Calculated properties

PBEsol on rescaled r2SCAN geometries gives a neutral silicon vacancy (VSi) in NiSi₂ in Fm3̄m (reference state for the removed atom: pure Si) (remark: not checked against measurements) a defect formation energy of 0.8 eV.